Simulation summary

gas-phase dissociative ionization e⁻ + MoOCl(OiPr) → MoOCl + OiPr⁺ (rearranged) + 2 e⁻ by ωB97M-V//ωB97X-D3(BJ) (remark: not checked against measurements) → thermochemical threshold Eth(0 K) 9.75 eV
gas-phase dissociative electron attachment e⁻ + MeNHNH2 → CH3NHNH⁻ + H, parent molecule: methylhydrazine by B2GP-PLYP-D3(BJ)//ωB97X-D3(BJ) (remark: not checked against measurements) → thermochemical threshold Eth(0 K) 3.49 eV